Calculated properties

Task: estimate the DFT (PBEsol) result for bct Sn in I4/mmm (-2.4% uniaxial strain along [100]).
Answer: computed VBM–CBM gap 0.00 eV
When unstrained Sn (α, Fd-3m) is measured, the band gap is 0.0 eV (0 K).